Calculations on MgCd6Se6Te in R3m with PET-OMat-S+D3(BJ) (machine-learned potential) yield an arithmetic mean of the Voigt and Reuss shear moduli of 13.32 GPa, a Young's modulus E in the Hill approximation of 36.56 GPa, a stiffness matrix element C11 of 69.62 GPa, a stiffness matrix element C12 of 38.48 GPa, a stiffness matrix element C13 of 34.40 GPa and a stiffness matrix element C33 of 74.80 GPa.
With GGA-PBEsol, we obtain for trigonal Zr2CN4 in P-3m1, #164 an arithmetic mean of the Voigt and Reuss shear moduli of 33.48 GPa, a Young's modulus E in the Hill approximation of 94.25 GPa, a stiffness matrix element C11 of 230.9 GPa, a stiffness matrix element C12 of 147.2 GPa and a stiffness matrix element C13 of 115.7 GPa.
With GGA-PBEsol, we obtain for hexagonal AlCsSi in P-6m2, #187 an arithmetic mean of the Voigt and Reuss shear moduli of 21.22 GPa, a Young's modulus E in the Hill approximation of 52.25 GPa, a stiffness matrix element C11 of 91.75 GPa, a stiffness matrix element C12 of 31.01 GPa, a stiffness matrix element C13 of 4.76 GPa and a stiffness matrix element C33 of 49.88 GPa.
Calculations on NaMgZnBO3Br2 in R3 with SevenNet-l3i5 (machine-learned potential) yield an arithmetic mean of the Voigt and Reuss shear moduli of 11.93 GPa, a Young's modulus E in the Hill approximation of 31.42 GPa, a stiffness matrix element C11 of 75.38 GPa, a stiffness matrix element C12 of 31.57 GPa, a stiffness matrix element C13 of 13.77 GPa and a stiffness matrix element C33 of 27.86 GPa.
Calculations on Mn5Co in P-62m with MACE-MPA-0 (machine-learned potential) yield an arithmetic mean of the Voigt and Reuss shear moduli of 77.29 GPa, a Young's modulus E in the Hill approximation of 203.1 GPa, a stiffness matrix element C11 of 313.0 GPa, a stiffness matrix element C12 of 157.8 GPa, a stiffness matrix element C13 of 82.10 GPa and a stiffness matrix element C33 of 364.5 GPa.
Calculations on monoclinic NaHTe in P21/m, #11 with AM05 yield an arithmetic mean of the Voigt and Reuss shear moduli of 5.93 GPa, a Young's modulus E in the Hill approximation of 15.64 GPa, a ν (Hill average) of 0.319, an isotropic aggregate V_P of 2.534 km s⁻¹ and a speed of sound (shear waves, polycrystal) of 1.305 km s⁻¹.
With PET-MAD-S 1.6 (machine-learned potential), we obtain for orthorhombic Be4MgS2Se3 in Imm2, #44 an arithmetic mean of the Voigt and Reuss shear moduli of 42.96 GPa, a Young's modulus E in the Hill approximation of 108.2 GPa, a ν (Hill average) of 0.259, an isotropic aggregate V_P of 6.221 km s⁻¹, a speed of sound (shear waves, polycrystal) of 3.548 km s⁻¹ and a θ_D from the mean sound velocity of 451.4 K.
Calculations on rhombohedral Li5HF4 in R-3m, #166 with PET-MAD-S 1.6 (machine-learned potential) yield an arithmetic mean of the Voigt and Reuss shear moduli of 51.02 GPa, a Young's modulus E in the Hill approximation of 120.6 GPa, a stiffness matrix element C11 of 137.9 GPa, a stiffness matrix element C12 of 30.25 GPa, a stiffness matrix element C13 of 22.58 GPa and a stiffness matrix element C33 of 141.5 GPa.
Calculations on orthorhombic ordered Mg0.5Hg0.5S in Pmc21, #26 with PET-OMAD-S (machine-learned potential) yield an arithmetic mean of the Voigt and Reuss shear moduli of 15.24 GPa, a Young's modulus E in the Hill approximation of 41.97 GPa, a ν (Hill average) of 0.377, an isotropic aggregate V_P of 3.912 km s⁻¹, a speed of sound (shear waves, polycrystal) of 1.740 km s⁻¹ and a θ_D from the mean sound velocity of 203.1 K.
Calculations on triclinic ordered TaAs0.5P1.5 in P1, #1 with GGA-PBEsol yield an arithmetic mean of the Voigt and Reuss shear moduli of 115.1 GPa, a Young's modulus E in the Hill approximation of 281.1 GPa, a highest phonon frequency at q = 0 for the cell used in the calculation of 397.6 cm^-1, an excess enthalpy over a mechanical mixture of C2/m TaAs2 and C2/m TaP2 of 10.22 meV/atom, a ν (Hill average) of 0.221 and an isotropic aggregate V_P of 5.948 km s⁻¹.
With PET-OMat-S+D3(BJ) (machine-learned potential), we obtain for tetragonal Mg2CaNSb in P4/mmm, #123 an arithmetic mean of the Voigt and Reuss shear moduli of 57.42 GPa, a Young's modulus E in the Hill approximation of 137.5 GPa, a stiffness matrix element C11 of 138.0 GPa, a stiffness matrix element C12 of 64.77 GPa, a stiffness matrix element C13 of 29.65 GPa and a stiffness matrix element C33 of 157.4 GPa.
Calculations on Cd2Sn2AsSb3 in C2 with SevenNet-l3i5 (machine-learned potential) yield an arithmetic mean of the Voigt and Reuss shear moduli of 10.60 GPa, a Young's modulus E in the Hill approximation of 29.24 GPa, a ν (Hill average) of 0.379, an isotropic aggregate V_P of 3.164 km s⁻¹, a speed of sound (shear waves, polycrystal) of 1.398 km s⁻¹ and a θ_D from the mean sound velocity of 144.3 K.
With PET-OMat-S (machine-learned potential), we obtain for Ag2CdSnSTe3 in Cm an arithmetic mean of the Voigt and Reuss shear moduli of 13.16 GPa, a Young's modulus E in the Hill approximation of 35.44 GPa, a ν (Hill average) of 0.346, an isotropic aggregate V_P of 3.174 km s⁻¹, a speed of sound (shear waves, polycrystal) of 1.539 km s⁻¹ and a θ_D from the mean sound velocity of 161.8 K.
With PET-OMAD-S (machine-learned potential), we obtain for tetragonal V2ZrScP2 in I4mm, #107 an arithmetic mean of the Voigt and Reuss shear moduli of 74.05 GPa, a Young's modulus E in the Hill approximation of 191.5 GPa, a stiffness matrix element C11 of 208.3 GPa, a stiffness matrix element C12 of 169.7 GPa, a stiffness matrix element C13 of 83.40 GPa and a stiffness matrix element C33 of 298.0 GPa.
With MACE-MPA-0 (machine-learned potential), we obtain for hexagonal PbAl2Fe3 in P-6m2, #187 an arithmetic mean of the Voigt and Reuss shear moduli of 49.74 GPa, a Young's modulus E in the Hill approximation of 127.1 GPa, a stiffness matrix element C11 of 198.0 GPa, a stiffness matrix element C12 of 102.9 GPa, a stiffness matrix element C13 of 30.88 GPa and a stiffness matrix element C33 of 157.8 GPa.
Calculations on rhombohedral GaPd2Sr in R-3m, #166 with MACE-MPA-0 (machine-learned potential) yield an arithmetic mean of the Voigt and Reuss shear moduli of 22.30 GPa, a Young's modulus E in the Hill approximation of 58.26 GPa, a stiffness matrix element C11 of 104.2 GPa, a stiffness matrix element C12 of 47.80 GPa, a stiffness matrix element C13 of 26.09 GPa and a stiffness matrix element C33 of 63.96 GPa.